First-principles data

Within r²SCAN, W3Mo [R-3m] is found to have a reflectance (450 nm) of 53 %, a reflectance (550 nm) of 57 %, a reflectance (633 nm) of 56 % and a reflectance (650 nm) of 55 %.